Simulation summary

r²SCAN predicts that the Ti-Ni-Ag compound Ti<sub>4</sub>NiAg<sub>4</sub> (I4/mmm) has a calculated E<sub>gap</sub> of 0.00 eV.

r²SCAN predicts that MgTiTeO<sub>6</sub> (P-31c) has a calculated E<sub>gap</sub> of 3.02 eV.

HSE06 gives the barium bismuth aluminum oxide Ba<sub>2</sub>BiAlO<sub>6</sub> (Fm-3m) a calculated E<sub>gap</sub> of 1.19 eV.

HSE06 predicts that Mg8MoSn7Sb15Te (P1) has a calculated E<sub>gap</sub> of 0.68 eV.